Calculated properties

crystal	symmetry	system	method	result
CaMgMo2O8	P-3m1	-	DD-r²SCANH with spin-orbit coupling	calculated band gap 7.34 eV
spinel MgRh2O4	-	temperature: 300	DFT (r2SCAN)	r2SCAN BTE lattice thermal conductivity along c at 300 K 55.21 W m⁻¹ K⁻¹
Sc2SeS2	Immm	-	DFT (r2SCAN)	ΔE_f -2.11 eV/atom
CH2N2	Fdd2	-	DFT (PBEsol)	largest longitudinal piezoelectric stress constant 2.02 C/m²; largest longitudinal piezoelectric strain constant d_33* 5.5 pC/N; maximum piezoelectric voltage constant g_33 over all directions 62.9 mV m/N; maximum shear piezoelectric coefficient over all crystal orientations 11.0 pC/N; d_h 4.3 pC/N; maximum thickness-extensional electromechanical coupling coefficient k_t² 12.7 %
BaCdAs2O7	P-1	-	r²SCAN, averaged at 300 K	avg. m_h* 2.74 m₀
CsICl4	C2/c	-	r²SCAN+rVV10	orientation-averaged dn/dp 77.00 10⁻³ per GPa; highest photoelastic stress coefficient 51 per TPa; maximum acousto-optical figure of merit n⁶p²/(ρv³) for longitudinal sound waves 200.52 10⁻¹⁵ s³/kg; maximum Brillouin figure of merit n⁷p²/(ρv) 1535.2 10⁻⁹ m² s/kg
NaY2AgSe4	P2/m	-	r²SCAN+rVV10	min. optical phonon freq. 32 cm⁻¹; maximum zone-center phonon frequency with LO-TO splitting 237 cm⁻¹; ν(Ag) for oscillation in unison with its own images 44 cm⁻¹
Ba3ONBr	P3m1	-	r²SCAN+rVV10	ΔE_f -1.91 eV/atom
neodymium dititanate	Fd-3m	-	DFT (r2SCAN)	electronic part of the relative permittivity (ε_el) 5.54; minimum optical phonon frequency at q = 0 -67 cm⁻¹; maximum zone-center phonon frequency with LO-TO splitting 739 cm⁻¹
WAl3	C2/m	-	DFT (r2SCAN)	volume 15.0 Å³ per atom
RbMgHF2	P6_3/mmc	-	the Bethe-Salpeter equation (on r²SCAN's bands)	total oscillator strength per unit volume of the lowest-energy bright exciton 6.98 per nm³; E(S_1) − E(T_1) 542.2 meV; f_osc (first bright exciton, optimal polarization) 10.5 per nm³; Bethe-Salpeter binding energy E_b of the first singlet exciton 1.288 eV; E(first bright exciton) − E(S_1) 317 meV; energy difference ΔE between the first non-dark singlet state and the lowest singlet state 317 meV
KNa(IO3)2	R3	-	an optimally tuned hybrid with spin-orbit coupling	calculated band gap 5.09 eV
LiCaBi	Pnma	-	r²SCAN+rVV10	net spin moment 0.00 μ_B/atom
ZnAlSbSe	Pmn21	-	hybrid DFT (HSE06)	calculated lowest direct bandgap 1.58 eV; mass per unit volume 4.64 g/cc; energy relative to competing phases 18 meV atom⁻¹
PbMgGeO4	Pnma	-	hybrid DFT (HSE06)	calculated band gap 4.13 eV
Ba3SnN	Pnma	-	r²SCAN+rVV10	net spin moment 0.00 μ_B/atom